First-principles data

Calculations on an O atom (neighbours Zn at 1.96 Å (which has 4 O), In at 2.28 Å (5 O), In at 2.30 Å (6 O), In at 2.31 Å (3 O); 3.04 Å from the defect) at an O vacancy holding one H (charge -1; as H on metal; the missing O was bonded to 2 In and 1 Zn; nearest metals In at 1.4 Å, In at 2.4 Å, Zn at 2.6 Å, Ga at 3.1 Å and In at 3.7 Å) in amorphous InGaZnO4 with a low mass density of 4.75 g cm⁻³ with HSE06 ΔSCF on r²SCAN geometries (remark: not checked against measurements; a learned potential made the glass; metals trap two of the electrons, and in HSE06 such forms are almost never as stable as charge +1; without the cell's charged background, about 0.2 eV higher per unit of positive charge) yield a ΔEB(O 1s) with respect to the pristine-film O average of -0.92 eV.